Calculated properties

Q: What does r²SCAN+U give for TiAg2O3 [P63]?
A: The relative weight of four-phonon processes in the scattering of heat-conducting phonons at 300 K (r2SCAN+U Boltzmann transport) is 14.2 %.

Q: What does PBEsol give for the (104) surface plane of ordered Tc3Ge0.5Si0.5 [P4/mmm]?
A: The work function φ is 4.8 eV.

Task: estimate the r²SCAN result for the (-112) surface plane of Hf3CeO8 [P-1].
Answer: surface formation energy 1.2 J/m^2

Q: What does r²SCAN give for ZrGeAs [P4/nmm]?
A: The V/N is 19 A^3/atom.

Q: What does r²SCAN give for the (110) surface plane of ordered W0.5Mo0.5Si2 [P4/mmm]?
A: The surface formation energy is 2.4 J/m^2.

Task: estimate the r²SCAN result for MoRe3B4 [P-6m2].
Answer: V/N 11 A^3/atom

Task: estimate the HSE06 result for Be3Si4CN6 [R3].
Answer: calculated Eg^dir 4.77 eV

Q: What does HSEsol give for HgGe5Si2SbAs [Imm2]?
A: The density is 5.72 g cm⁻³ and the decomposition energy (negative if stable) is 83 meV per atom.

Q: What does r²SCAN give for Bi2Ba3TeO9 [P-3c1]?
A: The density is 7.39 g cm⁻³, the decomposition energy (negative if stable) is -4 meV per atom and the cohesive energy is 4.67 eV/atom.

Q: What does r²SCAN give for the (110) surface plane of HfRb2O3 [Cmcm]?
A: The surface formation energy is 0.4 J/m^2.

Q: What does r²SCAN give for the (10-10) surface plane of Zn2Nb [P63/mmc]?
A: The surface formation energy is 2.0 J/m^2.

Task: estimate the PBEsol result for Pt3AuInBi2Te [P3m1].
Answer: V/N 22 A^3/atom